- KCsF2(110) surface (space group P4/mmm), 8.6 Å slab: HSE06@PBE CBM depth below vacuum 0.67 eV